We ran r²SCAN on Mn3Al2Ge (P4/mmm) and found that its density ρ is 5.70 g/cm^3, its formation energy with respect to competing phases is 62 meV atom⁻¹, its cohesive energy per atom is 3.66 eV per atom and its density of states at the Fermi level is 0.44 per eV per atom.